{"compound": "interstitial-type O defect near the boundary of non-crystalline HfO₂ on non-crystalline InGaZn₄O₇", "system": "2.4 Å from interface 1 in a-HfO₂, coordinated by 3 Hf and 1 O in the +2 charge state and by 4 Hf in the -2 charge state", "method": "HSE06", "remark": "one site in one model; a metastable level; the defect moves or rebonds away from this site; its depth differs with its charge; this method missed its lab check", "(+2/+1) charge transition level above the a-InGaZn₄O₇ VBM [eV]": 1.87, "Ec − E(+2/+1), amorphous InGaZn₄O₇ [eV]": 0.60, "(+2/+1) charge transition level above the a-HfO₂ VBM [eV]": 1.69, "Ec − E(+2/+1), amorphous HfO₂ [eV]": 3.86}